Simulation summary

Formula & Symmetry & Method & Remark & Result \\
\hline
CaSrGe & Pnma, orthorhombic & r²SCAN+SOC & The undoped crystal's own electrons and holes change the coefficient by 10 μV/K or more up to 10¹⁸ per cm³ at 600 K and up to 10¹⁹ at 900 K, and the second set's often at heavier doping and lower temperature too. Those values, of which some even have their sign reversed, hang on the gap, and on giving electrons and holes the same relaxation time. r2SCAN usually makes a gap too narrow. HSE06 gives these bands a gap of 0.86 eV & intrinsic carrier concentration at 600 K 5.5e+16 cm^-3; intrinsic carrier concentration at 900 K 1.3e+18 cm^-3 \\
Cu2BaP4 & Fddd, orthorhombic & r²SCAN+SOC & The undoped crystal's own electrons and holes change the coefficient by 10 μV/K or more up to 10²¹ per cm³ at 300 K, up to 10²¹ at 600 K and up to 10²¹ at 900 K, and the second set's often at heavier doping and lower temperature too. Those values, of which some even have their sign reversed, hang on the overlap, and on giving electrons and holes the same relaxation time. r2SCAN can close a real gap. HSE06 gives these bands no gap & intrinsic carrier concentration at 300 K 3.4e+20 cm^-3; intrinsic carrier concentration at 600 K 4e+20 cm^-3; intrinsic carrier concentration at 900 K 4.8e+20 cm^-3 \\